Computed values

homogeneous gas reaction RhH(CO)4 + GeH2 → Rh(GeH3)(CO)4 (bond insertion)
functional: PBE0-D3(BJ)//ωB97X-D3(BJ)
remark: the same calculation in ωB97M-V missed its lab check on transition metals' reaction enthalpies
ΔH_rxn at 298 K: -222.5 kJ/mol

AlN, sulfur dopant on a nitrogen site paired with an aluminum monovacancy, spin state with total moment 3 μB for defect charge +1 and 2 μB for defect charge 0
functional: HSE06 hybrid DFT
remark: the spin is unsure
ΔQ in the one-dimensional configuration coordinate diagram (+1/0): 1.16 amu^½ Å
largest shift in atomic position between the relaxed +1 and 0 charge states: 0.10 angstrom

α-quartz SiO2, zirconium dopant on a silicon site paired with a sodium interstitial defect, charge 0, spin 1/2, about C1 symmetry, nucleus: O with 2 Si at 1.62 to 1.63 Å, 3.32 Å from the atom with the most spin
functional: HSE06 hybrid DFT
remark: this charge is never the stable one
p-projected spin magnetization within the atom's PAW sphere: 0.005 electrons

amorphous Ga-Zn oxide (Ga:Zn = 2:1), O atom (bonded to 3 Ga; 3.19 Å from the defect) at an O vacancy holding one H (charge +1; as H on metal; the missing O was bonded to 2 Ga and 1 Zn; nearest metals Ga at 1.7 Å, Zn at 1.8 Å, Ga at 3.0 Å, Zn at 3.3 Å and Ga at 3.5 Å)
functional: r2SCAN meta-GGA
remark: not checked against measurements; a learned potential made the glass; without the cell's charged background, about 0.2 eV higher per unit of positive charge; with the core hole its sign may differ
initial-state O 1s core-level binding energy shift relative to the O average in the defect-free film: -0.15 eV
change in the atom's initial-state O 1s binding energy on introducing the defect: -0.12 eV

single He atom inserted into amorphous Ta2N, in one cell, at the most stable site, with nearby atoms Ta 2.20, N 2.23, N 2.40, N 2.49, Ta 2.78 Å away, without zero-point energy
functional: PBEsol on rescaled r2SCAN geometries
remark: not checked against measurements; a learned potential made the glass
ΔE_sol,min per atom (He gas reference): 1.39 eV

gaseous ZnMe(OH), name: hydroxo(methyl)zinc
functional: G0W0@ωB97X-D3(BJ)//ωB97X-D3(BJ)
ionization energy of occupied level 1, counted from the highest, degenerate levels grouped: 10.7 eV

Zn_4 on Mo(110)-(2×1)-O (0.5 ML, threefold hollow sites), lowest-energy flat-lying configuration
functional: r2SCAN+rVV10
remark: the flat form isn't level
shortest Zn-Zn bond length in the cluster: 2.51 angstrom
min. distance to a surface oxygen atom: 2.25 angstrom
total Bader charge of the cluster: 0.69 e
ms of the cluster (Hirshfeld, net): 0.0 Bohr magnetons
metal–support adhesion energy of the whole cluster, with the free cluster held in its adsorbed shape (positive if bound): 4.57 eV

bare β-Si3N4(10-10), C atom (bonded to 2 H, C and Zn; C-C 1.52 Å, C-Zn 2.07 Å) of intact adsorbed ZnEt2, coverage 0.76 per nm²
functional: HSE06 ΔSCF on r2SCAN+rVV10 geometries
remark: not checked against measurements; at best metastable, as a reacted form is lower
C 1s BE shift from C bonded to 2 H, C and Zn in gaseous ZnEt2: 0.23 eV

Be:Hf0.5Zr0.5O2 in the antipolar Pbca phase, 3.12 cation% Be, with compensating V_O on 1.56% of O sites, epitaxial constraint: polar phase (001), biaxial strain +2%, orientation of lowest energy for this phase, 1 SQS, Zr16Hf15BeO63
functional: r2SCAN+rVV10
O effective coordination number: 3.3
mean O bond length: 2.117 angstrom

rutile TiO2 with 1 Zn for Ti and 1 interstitial Zn in 8 formula units, lowest arrangement found, stress-free, space group P1
functional: HSE06 on r2SCAN+rVV10 geometries
remark: not checked against measurements; functionals give different forms of the rutile cell
calculated band gap Eg: 3.6 eV

amorphous InGaZnO4 (bare surface), etch step NF3(g) → F (on 2 Zn) + NF2 (on 1 O) (NF3 breaking its N-F bond), lateral cell size: 1.16 nm²
functional: RPBE//r2SCAN+rVV10
remark: not checked against measurements; one patch of a glass that a learned potential made
forward barrier from the adsorbed state: 0.22 eV
transition-state energy relative to the separated reactants: 0.36 eV
reverse barrier: 1.76 eV
overall energy barrier (largest rise from any state to a later one): 0.36 eV

the reaction WOF4* → WF4* + O* on Si-terminated tetragonal WSi2(112) precovered with 3.2 N(CH3)2 per nm², 1.24 nm² cell
functional: rev-vdW-DF2
remark: this method missed its lab check on clean surfaces' barriers; the barrier may be too high, as the path starts above the reactants' lowest state; the surface itself rearranges; a lower path, on which other bonds change too, may exist; only an estimate, as no saddle converged; the clean surface's value is doubtful; further bonds break past the saddle
ΔETS relative to the clean surface (gas-phase reference for both): -0.67 eV

monoclinic ZrO2 (space group P21/c), chlorine dopant on an oxygen site paired with a scandium dopant on a zirconium site, charge -1, spin 1/2, on the O site with 3 Zr at a mean 2.09 Å, about C1 symmetry, nucleus: Zr with 7 O at 2.03 to 2.30 Å, 4.0 Å from the atom with the most spin
functional: r2SCAN on HSE06 geometries
remark: hardly checked against measurements for such a metal; the orbital term is left out, and may be large; the isotropic part lacks core polarization; in a test radical the isotropic part was over 25% off the all-electron value
b(⁹¹Zr) (axial hf coupling, A∥ = a + 2b): 0.92 MHz

dicobalt hexacarbonyl tert-butylacetylene adsorbed on Si0.5Ge0.5(100), with OH on each dimer's Si and H on its Ge, on alternate sides of the row, not dissociated, surface concentration 0.41E14 cm-2
functional: r2SCAN+rVV10
remark: not checked against measurements; one random arrangement of the alloy
adsorption energy, defined as E(adsorbate/surface) − E(surface) − E(free adsorbate): -0.83 eV

amorphous phase of In-Ga-Zn-O with 2:3:1 cation stoichiometry, O atom (bonded to 1 In, 2 Ga and 1 Zn at 1.88 to 2.22 Å), quenched, defect-free, sample ID 3
functional: r2SCAN meta-GGA
remark: such values missed their lab check; a learned potential made the glass
¹⁷O quadrupole coupling C_Q (eQV_zz/h): -2.13 MHz
electric field gradient asymmetry parameter: 0.61

TiSi (space group Pnma), cleavage on the (010) plane, isotypic with FeB, axes ordered b < c < a, fracture between layers 1.82 Å apart, Ti and Si exposed on both fracture faces
functional: r2SCAN meta-GGA
traction at a rigid opening displacement of 0.15 Å: 17.1 GPa
traction at a rigid opening displacement of 0.3 Å: 27.5 GPa
traction at a rigid opening displacement of 0.45 Å: 32.6 GPa
traction at a rigid opening displacement of 0.6 Å: 33.7 GPa
traction at a rigid opening displacement of 0.8 Å: 30.5 GPa
traction at a rigid opening displacement of 1.05 Å: 23.1 GPa

V_N–F pair near the Si3N4/GaN heterointerface on the polar faces, 3.9 Å deep in GaN, interface 1, Ga-face (0001) GaN/Si3N4
functional: HSE06 hybrid DFT
remark: one site in one model; this method missed its lab check
thermodynamic charge-state transition energy (+2/0) from the valence band top of GaN: 2.53 eV

O vacancy with added H near the interface of SiO2 on the polar faces of 4H-SiC, 2.6 Å into a-SiO2 from interface 1 (a-SiO2 on Si-face (0001) 4H-SiC)
functional: r2SCAN meta-GGA
remark: one site in one model; the passivant doesn't stay bonded at the defect; this method missed its lab check
silicon-hydrogen bond length, charge state 0: 1.488 angstrom
harmonic-approximation Si-H stretch wavenumber ν̃ at q = 0: 2179 cm-1
anharmonic ν(Si-H), q = 0: 2109 cm-1
harmonic Si-D stretch wavenumber at charge state 0: 1568 cm-1
anharmonic Si-D stretching frequency, charge state 0: 1531 cm-1

amorphous In-Ga-Zn oxide (In:Ga:Zn = 2:1:3), Zn atom (bonded to 4 O at 1.95 to 2.07 Å), defect-free, quenched sample 3
functional: r2SCAN meta-GGA
remark: such values missed their lab check; a learned potential made the glass
C_Q(⁶⁷Zn): 24.4 MHz
electric field gradient asymmetry parameter: 0.06

amorphous phase of In-Ga-Zn-O with 1:4:1 cation stoichiometry, O atom (bonded to 2 Ga and 1 Zn; to 3 Ga without the defect; 2.97 Å from the defect) at interstitial H (charge -1; as a hydroxyl; nearest metals Ga at 2.5 Å, Ga at 2.5 Å, Ga at 2.7 Å, Ga at 2.9 Å and Zn at 2.9 Å)
functional: r2SCAN meta-GGA
remark: not checked against measurements; a learned potential made the glass; metals trap two of the electrons, and in HSE06 such forms are almost never as stable as charge +1; includes a lasting rearrangement of the glass; without the cell's charged background, about 0.2 eV higher per unit of positive charge; with the core hole its sign may differ
initial-state O 1s core-level binding energy shift relative to the O average in the defect-free film: -0.19 eV
change in the atom's initial-state O 1s binding energy on introducing the defect: -0.05 eV

Al7ScN8 (space group Cm), palladium dopant on a scandium site, ordered phase of the alloy
functional: r2SCAN with HSE06 band edges
remark: less sure for a partly filled d or f shell; the host's gap may be too narrow
(1-/2-) double acceptor level above the valence band: 3.81 eV
(1-/2-) double acceptor level below the conduction band: 1.54 eV

gas-phase dissociative electron attachment e⁻ + AsH(NEtMe)2 → As(NEtMe)2⁻ + H
functional: PBE0-D3(BJ)//ωB97X-D3(BJ)
remark: not checked against measurements
thermochemical reaction threshold ΔE(0 K): 1.98 eV

the reaction Al(N(CH3)2)3* → Al(N(CH3)2)2* + N(CH3)2* on Al-terminated RuAl(100) precovered with 5.0 Cl per nm², 1.61 nm² cell
functional: RPBE//rev-vdW-DF2
remark: the layer rearranges into a higher form than its reference, and a lower one may exist; any barrier to entering the layer is left out
apparent activation energy relative to the gas-phase reactant: 0.69 eV

hydroxylated α-Al2O3(1-102), with 4.1 terminal OH and 4.1 bridging OH per nm², band of the bend of OH bonded to three Al (the higher in wavenumber of 2 such; 3 modes per cell) at the reacting site before the step O-H* + SiMe3(NMe2) → O-SiMe3* + HNMe2, 1.2 nm² cell
functional: DFT (PBEsol)
remark: such values missed their lab check in r2SCAN+rVV10
intensity-weighted band centre (harmonic): 1266 cm-1

amorphous phase of In-Ga-Zn-O with 3:2:1 cation stoichiometry, O atom (bonded to 3 In and 1 Ga at 1.94 to 2.22 Å), quenched, defect-free, sample ID 5
functional: HSE06 on r2SCAN geometries
remark: such values missed their lab check; a learned potential made the glass
¹⁷O quadrupole coupling C_Q (eQV_zz/h): 2.85 MHz

diffusion of the interstitial B along the coincidence interface of Al3Sc(111) with Ta-terminated WC-type TaN(0001), 1:4 lattice match, 0° rotation, strains of -1.6% and -1.6% in TaN
functional: r2SCAN meta-GGA
remark: this method missed its lab check; an idealized interface
migration barrier along [10-1]: 1.94 eV
migration barrier along [-12-1]: 1.94 eV
excess migration barrier over bulk for the easiest direction: 0.21 eV
migration barrier in the easiest direction minus the bulk's, plus the segregation energy: -0.72 eV

c-In2O3, zinc dopant on an indium site paired with an indium monovacancy, In sites: CN = 6 to O, d_avg = 2.18 Å, and CN = 6 to O, d_avg = 2.19 Å, M = 4 μB (q = +2), 3 μB (q = +1)
functional: HISS
remark: the same atoms are lower as another defect; the spin is unsure; the host also self-traps holes; such values missed their lab check
vertical valence-band-to-defect transition energy, initial charge +2: 2.21 eV

clean Ir(111), band of the twist of SiH2 bonded to three Ir (one mode per cell) at the reacting site before the step SiH3* → SiH2* + H* (earlier: SiH4 dissociates at its bond to H), slab model with a cell area of 1.0 nm²
functional: r2SCAN+rVV10
remark: one H had left the Si atom beforehand, which the equation doesn't show
proportion of the band due to the named motion: 77 %

ferroelectric orthorhombic HfO2, aluminum dopant on a hafnium site paired with a hydrogen interstitial defect, charge +1, spin 1/2, about C1 symmetry, nucleus: Hf with 7 O at 2.08 to 2.28 Å, 3.46 Å from the atom with the most spin
functional: HSE06 hybrid DFT
remark: a lower, rearranged state exists; the electron may be partly the host's own; the isotropic part lacks core polarization
Hf-177 isotropic HFCC: -10.0 MHz
¹⁷⁷Hf anisotropic hyperfine parameter b (A∥ = a + 2b): -0.30 MHz

Au 5-atom cluster supported on TiN(111) with a complete F layer occupying the next layer of N sites, putative global minimum, unreacted with the surface
functional: DFT (PBEsol)
remark: the same calculation in r2SCAN+rVV10 missed its lab check; the intact adatom is only metastable; a larger cell may hold a lower, longer shape; an idealized termination
energy gain per atom on clustering of isolated adatoms (positive if clustering is favourable): 1.67 eV

N vacancy with 2 F atoms added near the interface between Al2O3 and Al0.25Ga0.75N(0001), 1.5 Å deep in Al0.25Ga0.75N, interface 1, Ga-face (0001) Al0.25Ga0.75N/Al2O3
functional: r2SCAN meta-GGA
remark: one site in one model; the defect moves or rebonds away from this site; includes a wider rearrangement of the stack; not checked against measurements
binding energy (positive if bound) relative to 2 separate atoms of interstitial F 5.1 Å into the Al0.25Ga0.75N (Fermi level at mid-gap of Al0.25Ga0.75N): 6.66 eV

YAl3N4 (space group Cm), Li on Y's site, an ordered alloy
functional: HSE06 hybrid DFT
remark: a further charge may be stable
most positive stable charge state: 2 e
q_min (lowest stable charge state): -2 e